Computed values

formula & symmetry & system & theory & strain energy per atom [meV/atom] & ⟨σ_∥⟩ (tension positive) [GPa] \\
\hline
MoWS3Te & P3m1 & +3% isotropic strain within the (0001) plane & PET-OMAD-S+D3(BJ) (machine-learned potential) & 25.32 & 6.982 \\